With r2SCAN, we obtain for Ca2ZnS3 (space group P-3m1) (remark: without LO-TO splitting) a highest optical phonon frequency at Γ of 332 cm⁻¹. With PET-OMat-S+D3(BJ) (machine-learned potential), we obtain for XeC2O4F2 (space group C2/m) (at 1.5 GPa) (remark: without LO-TO splitting) a highest optical phonon frequency at Γ of 2355 cm⁻¹. Calculations on GaAl3P2Sb2 (space group Amm2) with r2SCAN+D3(BJ) (remark: without LO-TO splitting) yield a highest optical phonon frequency at Γ of 399 cm⁻¹. Calculations on Cr7Ga3 (space group C2/m) with MACE-MPA-0 (machine-learned potential) (remark: without LO-TO splitting) yield a highest optical phonon frequency at Γ of 276 cm⁻¹. Calculations on monoclinic Ag2 Mn1 Sb2 Te6 (space group C2/m) with PBEsol (remark: without LO-TO splitting) yield a highest optical phonon frequency at Γ of 212 cm⁻¹. Calculations on tetragonal Br2 Cl2 Mg1 Rb2 (space group I4/mmm) with PBEsol (remark: without LO-TO splitting) yield a highest optical phonon frequency at Γ of 266 cm⁻¹. Calculations on monoclinic As2 C2 O6 S2 (space group C2/c) (under 6 GPa pressure) with HSE06+D3(BJ) (remark: without LO-TO splitting) yield a highest optical phonon frequency at Γ of 1672 cm⁻¹. With PET-OMAD-S (machine-learned potential), we obtain for Hf2Ta7C6 (space group P1) (remark: without LO-TO splitting) a highest optical phonon frequency at Γ of 672 cm⁻¹. With PBEsol, we obtain for B2 RuGa ((001)-plane biaxial strain: +1.5%) (remark: without LO-TO splitting) a highest optical phonon frequency at Γ of 217 cm⁻¹. Calculations on tetragonal ordered Ge₀.₅Si₂.₅N₄ (space group I-4) with PBEsol (remark: without LO-TO splitting) yield a highest optical phonon frequency at Γ of 936 cm⁻¹. With PET-OMat-S (machine-learned potential), we obtain for tetragonal Au1 Li1 Mn1 (space group I4mm) (remark: without LO-TO splitting) a highest optical phonon frequency at Γ of 399 cm⁻¹. With PBEsol, we obtain for NbPt2 (space group Fd-3m) (remark: without LO-TO splitting) a highest optical phonon frequency at Γ of 307 cm⁻¹.